Simulation summary

An indium dopant on a silicon site (InSi) (8-fold site) in AlPt4Sc2Si3 [P-4m2, No. 115] (1 in 12) was studied in optB88-vdW, where its electronic DOS in a window of about ±0.4 eV centered on the Fermi energy equals 0.575 states/eV per atom. GaNiO3 [R-3, No. 148] was studied in r2SCAN, where its cell volume per atom equals 9.4 Å3/atom. Ga substituting for Co in CoTe [P4/nmm] (1 in 16) was studied in rVV10, where its electronic DOS in a window of about ±0.4 eV centered on the Fermi energy equals 1.050 states/eV per atom. Within HSE06, Sr3CaSc2Ag8Ge6 [Fmm2] is found to have a calculated bandgap of 0.00 eV. The (100) surface of Zr2PdSi2 [Immm] (7.6 Å film) was studied in HISS (remark: doubtful: it includes the strain energy of another functional's geometry), where its E_surf equals 2.34 J m⁻². a (1 0 0)-oriented Al2Cu2Ag surface [P4/mbm, No. 127] (10.7 Å film) was studied in PBEsol, where its electronic DOS in a window of about ±0.2 eV centered on the Fermi energy equals 0.282 states/eV per atom. Pd5MgTe [P4/mmm, No. 123] was studied in HSE06, where its electronic DOS in a window of about ±0.4 eV centered on the Fermi energy equals 0.222 states/eV per atom. Mg4CdBeS3Te3 [Cm] was studied in r2SCAN, where its mean nearest-neighbour (NN) distance of cadmium for a coordination number of 4 equals 2.627 Å and its mean nearest-neighbour (NN) distance of magnesium for a coordination number of 4 equals 2.643 Å. A zinc dopant on a copper site (ZnCu) in stannite HgCu2GeS4 [I-42m, No. 121] (1 in 8) was studied in r2SCAN, where its lattice constant a equals 5.578 Å, its unit-cell parameter c equals 10.41 Å, its average distance from the dopant site to its 4 nearest neighbors equals 2.357 Å and its relative change in volume per atom equals 1.768 %. Within r2SCAN, a silicon dopant on an antimony site (SiSb) in ZnRhSb [F-43m, No. 216] (1 in 8) is found to have an electronic DOS in a window of about ±0.4 eV centered on the Fermi energy of 0.507 states/eV per atom. Within MVS, a scandium dopant on a strontium site (ScSr) (site 2 of 2) in TlSr2NaCl6 [R3, No. 146] (1 in 8) is found to have a total magnetization of the cell of 0.992 Bohr magnetons and a maximum local spin moment of 0.723 Bohr magnetons. Within r2SCAN+rVV10, a platinum dopant on a rhodium site (PtRh) (site 2 of 2) in RhNb [Pmma, No. 51] (1 in 12) (remark: doubtful: it includes the strain energy of another functional's geometry) is found to have a substitutional energy of -0.62 eV. Within PBEsol, a (0 0 1)-oriented VTiN surface [P21/c, No. 14] (8.6 Å film) is found to have an electronic DOS in a window of about ±0.2 eV centered on the Fermi energy of 0.786 states/eV per atom. a (1 0 0)-oriented Nb3Ge2 surface [P4/mbm, No. 127] (3.4 Å film) was studied in PBEsol+DMFT, where its maximum long-time d-shell magnetic moment in the paramagnetic phase equals 0.403 Bohr magnetons, its largest equal-time local magnetic moment of any d shell equals 1.809 Bohr magnetons and its quasiparticle mass enhancement equals 1.231. Bi4Ni [P4/nbm, No. 125] was studied in SevenNet-0 (machine-learned potential), where its wavenumber of the lowest-lying optical phonon at the Brillouin zone centre (negative if imaginary) equals 13.48 cm^-1. Fe2Cu2Sr3As4 [P-3m1, No. 164] was studied in PBEsol+DMFT, where its maximum long-time d-shell magnetic moment in the paramagnetic phase equals 2.594 Bohr magnetons and its largest equal-time local magnetic moment of any d shell equals 2.797 Bohr magnetons.